First-principles data

Li2InGaTe4 (space group I-4) by MACE-MPA-0 (machine-learned potential) -> average volume per atom 31.9 Å³/atom